Task: estimate the r2SCAN meta-GGA result for the (100) surface plane of AgAl (P4/nmm) (film thickness 7.1 Å).
Answer: γ_surf 1.1 J m-2

Q: What does r2SCAN+rVV10 give for the (10-10) surface plane of Ag2PbMnCl6 (R-3) (film thickness 7.7 Å) (remark: doubtful: it includes the strain energy of another functional's geometry)?
A: The γ_surf is 0.3 J m-2.

Q: What does HSE06 hybrid DFT give for the (11-20) surface plane of BaPtZnIn (R3m) (film thickness 4.5 Å) (remark: doubtful: it includes the strain energy of another functional's geometry)?
A: The γ_surf is 0.7 J m-2.

Q: What does r2SCAN meta-GGA give for the (10-10) surface plane of CaPt2In (P63/mmc) (film thickness 11.8 Å)?
A: The γ_surf is 1.3 J m-2.

Q: What does PET-OMat-S (machine-learned potential) give for the (11-20) surface plane of Ir3Si2 (P-3m1) (film thickness 6.0 Å)?
A: The γ_surf is 2.1 J m-2.

Task: estimate the rMS-RPBEl result for the (11-20) surface of InAlBP3 (P3m1) (5.6 Å film) (remark: doubtful: it includes the strain energy of another functional's geometry).
Answer: γ_surf 0.3 J m-2

Task: estimate the rMS-RPBEl result for the (100) surface plane of ordered InAs0.4Sb0.6 (Imm2) (film thickness 9.0 Å) (remark: doubtful: it includes the strain energy of another functional's geometry).
Answer: γ_surf 0.3 J m-2

Task: estimate the r2SCAN+SOC result for the (110) surface plane of AuInSb (F-43m) (film thickness 4.7 Å) (remark: doubtful: it includes the strain energy of another functional's geometry).
Answer: γ_surf 0.4 J m-2

Q: What does WC give for the (100) surface plane of Cs3AgF4 (Immm) (film thickness 4.0 Å) (remark: doubtful: it includes the strain energy of another functional's geometry)?
A: The γ_surf is 0.2 J m-2.

Task: estimate the r2SCAN+SOC result for the (100) surface of Ag4Zn5 (I4/mmm) (16.5 Å film) (remark: doubtful: it includes the strain energy of another functional's geometry).
Answer: γ_surf 1.1 J m-2

Q: What does DFT (PBEsol) give for the (001) surface plane of KCl3 (P-1) (film thickness 7.6 Å)?
A: The γ_surf is 0.1 J m-2.

Q: What does DFT (PBEsol) give for the (100) surface plane of SmRhO3 (Pnma) (film thickness 11.4 Å)?
A: The γ_surf is 1.4 J m-2.

Task: estimate the r2SCAN meta-GGA result for the (11-20) surface plane of BaRhBiO6 (P312) (film thickness 10.8 Å) (remark: doubtful: it includes the strain energy of another functional's geometry).
Answer: γ_surf 0.7 J m-2

Q: What does HSE06 hybrid DFT give for the (110) surface plane of MnFe2Ni3 (Amm2) (film thickness 3.7 Å) (remark: doubtful: it includes the strain energy of another functional's geometry)?
A: The γ_surf is 1.8 J m-2.

Task: estimate the DFT (PBEsol) result for the (100) surface of CsBr2 (I4/mmm) (12.2 Å film).
Answer: γ_surf 0.2 J m-2

Q: What does HSE06 hybrid DFT give for the (11-20) surface plane of KScSe2 (R3m) (film thickness 13.8 Å)?
A: The γ_surf is 0.5 J m-2.

Task: estimate the DFT (PBEsol) result for the (010) surface plane of ordered In0.5Al0.5Sb (Cm) (film thickness 11.2 Å).
Answer: γ_surf 0.4 J m-2

Q: What does SOGGA give for the (110) surface plane of SrSbS2I (P21/m) (film thickness 16.8 Å) (remark: doubtful: it includes the strain energy of another functional's geometry)?
A: The γ_surf is 0.2 J m-2.

Task: estimate the vdW-DF2 result for the (10-10) surface plane of PdNi5 (P-3m1) (film thickness 8.8 Å) (remark: doubtful: it includes the strain energy of another functional's geometry).
Answer: γ_surf 1.4 J m-2

Q: What does r2SCAN meta-GGA give for the (11-20) surface plane of AlB3N4 (R3m) (film thickness 5.4 Å)?
A: The γ_surf is 0.4 J m-2.

Q: What does HSE06 hybrid DFT give for the (001) surface of YPdGe2 (Cmcm) (4.3 Å film) (remark: doubtful: it includes the strain energy of another functional's geometry)?
A: The γ_surf is 1.1 J m-2.

Task: estimate the MS-B86bl result for the (010) surface plane of TiNb2Mo3 (Cmm2) (film thickness 9.0 Å) (remark: doubtful: it includes the strain energy of another functional's geometry).
Answer: γ_surf 2.5 J m-2

Q: What does HSE06 hybrid DFT give for the (11-20) surface plane of Mg3Ni2In2 (R-3m) (film thickness 11.2 Å) (remark: doubtful: it includes the strain energy of another functional's geometry)?
A: The γ_surf is 1.0 J m-2.

Q: What does HSE06 hybrid DFT give for the (010) surface of orthorhombic MnNiGe (Pnma) (7.3 Å film) (remark: doubtful: it includes the strain energy of another functional's geometry)?
A: The γ_surf is 1.3 J m-2.

Q: What does rev-vdW-DF2 give for the (100) surface of CdZn2S3 (Imm2) (3.9 Å film) (remark: doubtful: it includes the strain energy of another functional's geometry)?
A: The γ_surf is 0.5 J m-2.

Task: estimate the DFT-LDA result for the (110) surface plane of TiAuZn2 (F-43m) (film thickness 6.6 Å) (remark: doubtful: it includes the strain energy of another functional's geometry).
Answer: γ_surf 1.6 J m-2

Q: What does HSE06 hybrid DFT give for the (0001) surface plane of hexagonal close-packed Ba (film thickness 14.2 Å) (remark: doubtful: it includes the strain energy of another functional's geometry)?
A: The γ_surf is 0.3 J m-2.

Q: What does r2SCAN+SOC give for the (11-20) surface plane of RbBiF6 (R-3) (film thickness 3.9 Å)?
A: The γ_surf is 0.1 J m-2.

Task: estimate the BEEF-vdW result for the (10-10) surface plane of TaNiSi (P-62m) (film thickness 15.9 Å) (remark: doubtful: it includes the strain energy of another functional's geometry).
Answer: γ_surf 2.8 J m-2

Task: estimate the WC result for the (001) surface plane of CaGa2Al (Pnma) (film thickness 16.7 Å) (remark: doubtful: it includes the strain energy of another functional's geometry).
Answer: γ_surf 1.0 J m-2

Q: What does DFT (PBEsol) give for the (100) surface of ScAgTe2 (P-421m) (13.4 Å film)?
A: The γ_surf is 0.5 J m-2.

Q: What does DFT-LDA give for the (10-10) surface plane of Cd3SSe2 (P63mc) (film thickness 11.0 Å) (remark: doubtful: it includes the strain energy of another functional's geometry)?
A: The γ_surf is 0.4 J m-2.